{"compound": "AlAs", "space_group": "F-43m", "system": "C on As's site at the Al core of the 90° Shockley partial, Burgers vector 1/6⟨112⟩, line along ⟨110⟩, glide plane (111), core structure: glide set, with the double-period reconstruction, one defect per 16.1 Å of line", "method": "DFT (r2SCAN)", "C nearest-neighbour distance at the dislocation core (q = +1) [Å]": 1.93, "Löwdin Q(C), core site, charge state +1 [e]": -1.08, "separation between the most favourable binding site and the centre of the dislocation core in charge state +1 [Å]": 4.7, "percentage excess in Voronoi volume, in the pristine core, at its preferred site in charge state +1 [%]": -2.7}